Computed values

Task: estimate the SevenNet-l3i5 (machine-learned potential) result for ordered Hf$_{0.6}$Ti$_{0.4}$N in Immm.
Answer: energy of formation -1.77 eV/atom

Task: estimate the PBE+D3(BJ) result for AlB$_5$N$_3$Sb$_3$ in C2.
Answer: energy of formation 0.18 eV/atom

Q: What does r2SCAN+D4 give for Be$_4$CdS$_3$Se$_2$ in R3m?
A: The energy of formation is -0.98 eV/atom.

Q: What does PBE give for Cd$_2$KO$_3$Rb in R$\bar{3}$m?
A: The energy of formation is -0.78 eV/atom.